Compound; System; Method; Remark; Result
an O vacancy with added Cl near the interface of Al2O3 on cation-terminated In0.5Ga0.5As(001); 0.1 Å into the In0.5Ga0.5As from interface 1, the upper cation-terminated (001) face of In0.5Ga0.5As against Al2O3; HISS; "one site in one model; includes a wider rearrangement of the stack; not checked against measurements"; "binding energy of Cl relative to a free Cl atom (positive if bound), charge state +1 before and after binding 3.42 eV; binding energy relative to an isolated Cl atom (positive if bound) with the Fermi level at the valence band maximum of In0.5Ga0.5As 3.15 eV; Cl removal energy referenced to the free atom at EF = (Ec + Ev)/2 of In0.5Ga0.5As (positive if bound) 2.73 eV; chlorine binding energy referenced to the isolated atom in the n-type limit (Fermi energy at the CBM of In0.5Ga0.5As, positive if favorable) 2.31 eV"
oxygen vacancy with added chlorine near the interface between HfSiO4 and (001) silicon; 0.4 Å into the amorphous HfSiO4 from interface 1, the upper (001) face of Si against HfSiO4; HSE; "one site in one model; not checked against measurements"; "binding energy of Cl relative to a free Cl atom (positive if bound), charge state +1 before and after binding 3.11 eV; binding energy relative to an isolated Cl atom with the Fermi level at the Si valence band maximum (positive = bound) 3.08 eV; energy gained on binding a free chlorine atom when the Fermi level lies at silicon mid-gap 2.51 eV; chlorine binding energy referenced to the free atom for a Fermi level at the silicon conduction band edge (positive when bound) 1.95 eV"